## reaction IrCp(CO)2* → Ir(cyclo[CCHCHCHCH])(CO)2* + H* on Ir(111) precovered with 7.4 O per nm², 1.61 nm² cell
harmonic transition-state theory on rev-vdW-DF2 results
remark: this method missed its lab check on clean surfaces' barriers; the barrier may be far too high, as the path may not begin at the reactant's lowest pose; may be too fast, as any rise to the separated fragments isn't counted
log₁₀ of the forward rate constant kf (s⁻¹) at 200 °C: -2.1
log₁₀ of the forward rate constant kf (s⁻¹) at 300 °C: 0.5
log₁₀ of the forward rate constant kf (s⁻¹) at 400 °C: 2.4
log10(sr) at 300 °C, with sr the reactive sticking coefficient without blocking by the layer: 0.0

## reaction Al(CH3CH(CH2)CH3)3* → Al(CH3CH(CH2)CH3)2* + CH3CH(CH2)CH3* on Al-terminated RuAl(100) precovered with 6.2 CO per nm², 1.61 nm² cell
harmonic transition-state theory on optB88-vdW//rev-vdW-DF2 results
remark: the same calculation in rev-vdW-DF2 missed its lab check on clean surfaces' barriers; the layer rearranges into a higher form than its reference, and a lower one may exist; an adsorbed state may be short-lived; the barrier may be far too high, as the path may not begin at the reactant's lowest pose; only an estimate, as no saddle converged; may be too fast, as any rise to the separated fragments isn't counted
log₁₀ of the forward rate constant kf (s⁻¹) at 200 °C: -1.4
log₁₀ of the forward rate constant kf (s⁻¹) at 300 °C: 1.1
log₁₀ of the forward rate constant kf (s⁻¹) at 400 °C: 2.9

## dissociation of adsorbed SiBr₃Cl into adsorbed SiBr₃ and adsorbed Cl on the Si-terminated (021) surface of ZrSi₂ (c < a < b setting)
harmonic transition-state theory on optB88-vdW//rev-vdW-DF2 results
remark: the same calculation in rev-vdW-DF2 missed its lab check on barriers; DFT didn't follow the whole path
log₁₀ of the forward rate constant kf (s⁻¹) at 200 °C: 9.9
log₁₀ of the forward rate constant kf (s⁻¹) at 300 °C: 10.3
log₁₀ of the forward rate constant kf (s⁻¹) at 400 °C: 10.6
log10(k_rev/s⁻¹) at 300 °C, per site at unit coverages: -4.3
base-10 logarithm of the reactive sticking coefficient at 300 °C: -1.8

## elementary step CH₃CHCH* + * → CH₃CCH* + H* on Ni₂Al₃(101̄1) with Al termination
harmonic transition-state theory on r2SCAN+rVV10//rev-vdW-DF2 results
remark: the same calculation in rev-vdW-DF2 missed its lab check on barriers
log₁₀ of the forward rate constant kf (s⁻¹) at 200 °C: 8.9
log₁₀ of the forward rate constant kf (s⁻¹) at 300 °C: 9.7
log₁₀ of the forward rate constant kf (s⁻¹) at 400 °C: 10.2
log10(k_rev/s⁻¹) at 300 °C, per site at unit coverages: 5.6

## decomposition of HCHO* to HCO* + H* over Ru(0001) in the presence of coadsorbed cyclopentadienyl (Cp) at 1.9 nm⁻², 1.59 nm² cell
harmonic transition-state theory on optB88-vdW//rev-vdW-DF2 results
remark: the same calculation in rev-vdW-DF2 missed its lab check on clean surfaces' barriers; may be too fast, as any rise to the separated fragments isn't counted; a reactant or product has no intact minimum
log₁₀ of the forward rate constant kf (s⁻¹) at 200 °C: 12.0
log₁₀ of the forward rate constant kf (s⁻¹) at 300 °C: 12.2
log₁₀ of the forward rate constant kf (s⁻¹) at 400 °C: 12.3

## reaction ScCp2Cl* → Sc(cyclo[CCHCHCHCH])CpCl* + H* on Al/Sc-terminated Al3Sc(111) precovered with 2.5 (Cp) per nm², 2.03 nm² cell
harmonic transition-state theory on optB88-vdW//rev-vdW-DF2 results
remark: the same calculation in rev-vdW-DF2 missed its lab check on clean surfaces' barriers; an adsorbed state may be short-lived; the surface itself rearranges; may be too fast, as any rise to the separated fragments isn't counted
log₁₀ of the forward rate constant kf (s⁻¹) at 200 °C: 0.6
log₁₀ of the forward rate constant kf (s⁻¹) at 300 °C: 2.6
log₁₀ of the forward rate constant kf (s⁻¹) at 400 °C: 3.9

## the reaction C2H5* → C2H4* + H* on Al/Cu-terminated η2-CuAl(001) (axes b < c < a)
harmonic transition-state theory on RPBE//rev-vdW-DF2 results
log₁₀ of the forward rate constant kf (s⁻¹) at 200 °C: -2.2
log₁₀ of the forward rate constant kf (s⁻¹) at 300 °C: 0.2
log₁₀ of the forward rate constant kf (s⁻¹) at 400 °C: 2.0
log10(k_rev/s⁻¹) at 300 °C, per site at unit coverages: 2.6

## decomposition of adsorbed SiCl₂CH₃ to adsorbed CH₃ and adsorbed SiCl₂ on Si/Ti-terminated Ti₅Si₃(0001)
harmonic transition-state theory on optB88-vdW//rev-vdW-DF2 results
remark: the same calculation in rev-vdW-DF2 missed its lab check on barriers; the program warned about an electronic state
log₁₀ of the forward rate constant kf (s⁻¹) at 200 °C: -3.6
log₁₀ of the forward rate constant kf (s⁻¹) at 300 °C: -0.5
log₁₀ of the forward rate constant kf (s⁻¹) at 400 °C: 1.6
log10(k_rev/s⁻¹) at 300 °C, per site at unit coverages: -4.9

## reaction Co(acac)3* → Co(CH3C(O)CHC(CH2)O)(acac)2* + H* on Si-terminated CoSi2(111) precovered with 2.0 acac per nm², 1.49 nm² cell, acac: acetylacetonate
harmonic transition-state theory on RPBE//rev-vdW-DF2 results
remark: may be too fast, as any rise to the separated fragments isn't counted; the reactant is unbound in this method, so this means little
log₁₀ of the forward rate constant kf (s⁻¹) at 200 °C: -7.8
log₁₀ of the forward rate constant kf (s⁻¹) at 300 °C: -4.4
log₁₀ of the forward rate constant kf (s⁻¹) at 400 °C: -2.0

## reaction Si2Cl6* → 2 SiCl3* on Si-terminated PtSi(011) (axes b < a < c) precovered with 3.8 CH2CHCH2 per nm², 1.58 nm² cell
harmonic transition-state theory on RPBE//rev-vdW-DF2 results
remark: the barrier may be too low, as DFT didn't follow the whole path; DFT didn't follow the whole path; may be too fast, as any rise to the separated fragments isn't counted; the reactant is unbound in this method, so this means little
log₁₀ of the forward rate constant kf (s⁻¹) at 200 °C: -5.1
log₁₀ of the forward rate constant kf (s⁻¹) at 300 °C: -2.0
log₁₀ of the forward rate constant kf (s⁻¹) at 400 °C: 0.2

## reaction Al(Cp)* → Al* + (Cp)* on Al-terminated NiAl(100)
harmonic transition-state theory on rev-vdW-DF2 results
remark: this method missed its lab check on barriers; an adsorbate's ring lies on the surface, and has nearly left its metal; the barrier may be far too high, as the path may not begin at the reactant's lowest pose
log₁₀ of the forward rate constant kf (s⁻¹) at 200 °C: 6.9
log₁₀ of the forward rate constant kf (s⁻¹) at 300 °C: 8.0
log₁₀ of the forward rate constant kf (s⁻¹) at 400 °C: 8.9

## dissociation of adsorbed MoO₂I₂ into adsorbed MoOI₂ and O on Al-precovered Mo(110) (14.3 Al atoms per nm²), 1.12 nm² cell
harmonic transition-state theory on RPBE//rev-vdW-DF2 results
remark: it may split as it lands; may be too fast, as any rise to the separated fragments isn't counted
log₁₀ of the forward rate constant kf (s⁻¹) at 200 °C: 8.3
log₁₀ of the forward rate constant kf (s⁻¹) at 300 °C: 9.1
log₁₀ of the forward rate constant kf (s⁻¹) at 400 °C: 9.6

## reaction NiCp(NO)* + H* → Ni(NO)* + CpH* on Ni/Si-terminated NiSi(010) (axes b < a < c)
harmonic transition-state theory on r2SCAN+rVV10//rev-vdW-DF2 results
remark: the same calculation in rev-vdW-DF2 missed its lab check on barriers; the path may rise further; only an estimate, as no saddle converged
log10 of the forward rate coefficient in s⁻¹ per surface site at 200 °C, for unit coverages of the reactants: -3.4
log10 of the forward rate coefficient in s⁻¹ per surface site at 300 °C, for unit coverages of the reactants: -0.5
log10 of the forward rate coefficient in s⁻¹ per surface site at 400 °C, for unit coverages of the reactants: 1.4
log10(k_rev/s⁻¹) at 300 °C, per site at unit coverages: -3.6

## the reaction dmap* → CH3N(CH3)CH2C(CH3)O* + H* on Ni-terminated δ-Ni2Si(100) (axes b < a < c) precovered with 15.3 Si per nm², 1.05 nm² cell, dmap: 1-dimethylamino-2-propoxide
harmonic transition-state theory on RPBE//rev-vdW-DF2 results
remark: a structure isn't fully relaxed
log₁₀ of the forward rate constant kf (s⁻¹) at 200 °C: -6.3
log₁₀ of the forward rate constant kf (s⁻¹) at 300 °C: -2.8
log₁₀ of the forward rate constant kf (s⁻¹) at 400 °C: -0.4

## the reaction Al(C2H5)(acac)* → Al(acac)* + C2H5* on Al/Cu-terminated θ-CuAl2(101), acac: acetylacetonate
harmonic transition-state theory on optB88-vdW//rev-vdW-DF2 results
remark: the same calculation in rev-vdW-DF2 missed its lab check on barriers
log₁₀ of the forward rate constant kf (s⁻¹) at 200 °C: 2.9
log₁₀ of the forward rate constant kf (s⁻¹) at 300 °C: 4.6
log₁₀ of the forward rate constant kf (s⁻¹) at 400 °C: 5.9
log10(k_rev/s⁻¹) at 300 °C, per site at unit coverages: 10.8

## reaction Co(acac)2* → Co(CH3C(O)CHC(CH2)O)(acac)* + H* on Co/Si-terminated CoSi(100) precovered with 6.4 Cl per nm², 1.56 nm² cell, acac: acetylacetonate
harmonic transition-state theory on optB88-vdW//rev-vdW-DF2 results
remark: the same calculation in rev-vdW-DF2 missed its lab check on clean surfaces' barriers; may be too fast, as any rise to the separated fragments isn't counted
log₁₀ of the forward rate constant kf (s⁻¹) at 200 °C: -5.3
log₁₀ of the forward rate constant kf (s⁻¹) at 300 °C: -2.4
log₁₀ of the forward rate constant kf (s⁻¹) at 400 °C: -0.3